DFT results

Task: estimate the HSE06 result for TiTaMo4(010) surface (Cmmm) (14.3 Å thick layer) (remark: doubtful: it includes the strain energy of another functional's geometry).
Answer: surface energy 4.4 J/m2

Task: estimate the EAM (force field) result for Ni2Cu4Al(11-20) surface (R3m) (3.8 Å thick layer).
Answer: surface energy 1.7 J/m2

Task: estimate the r2SCAN+SOC result for Ga4AlN2P3(11-20) surface (R3m) (7.2 Å thick layer) (remark: doubtful: it includes the strain energy of another functional's geometry).
Answer: surface energy 0.6 J/m2

Task: estimate the EAM (force field) result for Ag7Cu3(101) surface (P4/mmm) (8.5 Å thick layer).
Answer: surface energy 1.1 J/m2

Q: What does MEAM (force field) give for FeCoNi2(11-20) surface (P-3m1) (6.2 Å thick layer)?
A: The surface energy is 2.1 J/m2.

Task: estimate the r²SCAN result for AuNiSb(110) surface (F-43m) (6.4 Å thick layer).
Answer: surface energy 0.9 J/m2

Q: What does PBEsol+SOC give for Ti2Mn3Si(10-10) surface (P63/mmc) (4.1 Å thick layer)?
A: The surface energy is 3.0 J/m2.

Task: estimate the GGA-PBEsol result for TaCo4Al3(100) surface (I4/mmm) (4.1 Å thick layer).
Answer: surface energy 2.3 J/m2